First-principles data

Within r²SCAN, a neutral vacancy on the Hf sublattice (site 3 of 3) in MgHf3Pd4 intermetallic (P4/mmm) (32-atom cell) is found to have a mean outward shift of the defect site's first shell of neighbours of 0.160 Å and a largest shift of a host atom of 0.166 Å.
A substitutional Cu impurity at the Ru site in Ru3Ir intermetallic (P63/mmc) (1 in 18) was studied in GAM, where its density of states within about 0.4 eV of the Fermi level equals 0.947 states/eV per atom.
Ir2CoZn intermetallic (R3m) was studied in PBEsol+DMFT, where its largest lasting moment of a d shell in the paramagnet equals 0.856 μB, its largest instantaneous moment of a d shell equals 1.609 μB and its mass enhancement of the quasiparticles equals 1.793.
Sr2TeH2 (I4/mmm) was studied in r²SCAN+D3(BJ)-ATM+SOC (remark: doubtful: it includes the strain energy of another functional's geometry), where its formation energy equals -1.2 eV per atom.
A neutral vacancy on the O sublattice (3-fold site) in barium copper oxide (BaCu2O3) (Cmmm) (36-atom cell, from the pure elements) was studied in PBEsol, where its formation energy equals 1.8 eV.
A substitutional Al impurity at the Ge site in Sc4Ge2Sb (I-42d) (1 in 8) was studied in r²SCAN, where its density of states within about 0.4 eV of the Fermi level equals 0.708 states/eV per atom.
Within PET-MAD-S 1.6 (machine-learned potential), the (10-10) facet of SrCu3 intermetallic (P63/mmc) (10.8 Å film) is found to have a surface energy of 1.3 J/m².
Within r²SCAN, Mo2NiAl9 intermetallic (P1) is found to have a lattice constant a of 4.869 Å, a lattice constant b of 4.869 Å and a lattice constant c of 9.058 Å.